HSE06@PBE predicts that the silver tantalum niobium oxide Ag2TaNbO6 [R3, No. 146] has a calculated E_g of 3.65 eV.